DFT results

crystal & system & theory & remark & result \\
\hline
gallium dangling bond back-bonded to three N atoms with an Cl atom added, near the interface of Si$_{3}$N$_{4}$ on the polar faces of Al$_{0.25}$Ga$_{0.75}$N & 0.6 Å inside Al$_{0.25}$Ga$_{0.75}$N from interface 1, where its (0001) metal face meets Si$_{3}$N$_{4}$ & HSE06 & one site in one model; the site was built around H, so may be tight; a lower structure may be missing; the passivant also bonds to other atoms; not checked against measurements & binding energy (positive if bound) relative to a free Cl atom (charge 0 before and after) 3.46 eV; binding energy (positive if bound) relative to a free Cl atom (Fermi level at mid-gap of Al0.25Ga0.75N) 2.43 eV \\
near-interfacial V_O defect with one Cl atom added, a-HfO$_{2}$ on a-SiO$_{2}$ & depth in a-HfO$_{2}$ = 5.5 Å, relative to interface 1 & HSE06 & one site in one model; not checked against measurements & binding energy (positive if bound) relative to a free Cl atom (charge +1 before and after) 4.04 eV; binding energy (positive if bound) relative to a free Cl atom (charge 0 before and after) 3.47 eV \\